| Crystal | System | Method | Remark | Result |
|---|---|---|---|---|
| bare rutile TiO2(110) | C atom (in C2H3O2; bonded to 2 O and C) of reacted acetic acid (split into C2H3O2 (on Ti) and H (on O)), coverage 0.87 per nm² | r²SCAN ΔSCF on r²SCAN+rVV10 geometries | not checked against measurements; other products may be lower | initial-state contribution to the C 1s core-level shift relative to C bonded to 2 O and C in gas-phase AcOH 1.61 eV |
| α-cristobalite SiO2(101) slab bearing 4.9 single silanols (≡Si-OH) per square nanometer of surface | band of the Hf-C stretch of CH3 bonded to Hf (mixed with the torsion of OH bonded to Si; one mode per cell) at the reacting site after the step O-H* + HfCp2Me2 → O-Hf(C5H5)2Me* + CH4, simulation cell of 1.6 nm² | rev-vdW-DF2 | such values missed their lab check in r2SCAN+rVV10; the product may have lower forms | ν̃_harm 462 1/cm |
| unsaturated bond on a Ge atom bonded to three other Ge atoms, close to the interface of GeO2 on Ge(001) | 0.9 Å into the Ge from interface 1, total charge 0, reaction: Ge• + H2O → Ge-OH + H | r²SCAN+rVV10 | one path at one site in one model; the bonds that change differ from those named; the released atom ends up bonded, not free; may include a change elsewhere in the stack; not checked against measurements | barrier height for the reverse reaction 0.39 eV |
| reaction Ir(cod)(Cp)* + O* → Ir(cyclo[CCHCHCHCH])(cod)* + OH* on Ir(111) precovered with 7.4 O per nm² | 1.61 nm² cell, cod: 1,5-cyclooctadiene | optB88-vdW//rev-vdW-DF2 | the same calculation in rev-vdW-DF2 missed its lab check on clean surfaces' barriers; a lower path, on which other bonds change too, may exist | barrier height from the separately adsorbed reactants 0.75 eV |